{"formula": "cubic Y2O3", "sg": "Ia-3", "case": "N on O's site next to a vacancy of O, charge 0, C1 symmetry, local vibrational mode: the only one, mainly a stretch of Y-N", "xc": "DFT-r2SCAN", "remark": "its lab check passed, but had no case like this; may lie within the host's longitudinal optical band", "harmonic wavenumber shift Δν for ¹⁵N-for-¹⁴N substitution at the defect's nitrogen atom [cm-1]": -13.5}
{"formula": "wurtzite GaN", "sg": "P63mc", "case": "Li on Ga's site next to Mn on Ga's site, charge 0, Cs symmetry, local vibrational mode: the highest of 7, mostly of atoms other than the defect's Li", "xc": "DFT-r2SCAN", "harmonic wavenumber shift Δν for ¹⁵N-for-¹⁴N substitution at one nitrogen atom 2.21 Å from the defect's lithium [cm-1]": -16.9}
{"formula": "3C-gallium phosphide", "case": "N-on-P substitution complexed with H at an interstitial site, charge 0, C3v symmetry, local vibrational mode: the 4th highest of 4", "xc": "DFT-r2SCAN", "H→D isotope shift of the defect's harmonic vibrational frequency [cm-1]": -10.0, "H/D wavenumber ratio in the harmonic approximation on deuteration of the defect": 1.024, "harmonic wavenumber shift Δν for ¹⁵N-for-¹⁴N substitution at the defect's nitrogen atom [cm-1]": -9.9}
{"formula": "A-type lanthanum oxide", "case": "Al-on-La substitution complexed with H at an interstitial site, charge -1, Cs symmetry, local vibrational mode: the highest of 7", "xc": "DFT-r2SCAN", "H→D isotope shift of the defect's harmonic vibrational frequency [cm-1]": -294.8, "H/D wavenumber ratio in the harmonic approximation on deuteration of the defect": 1.386}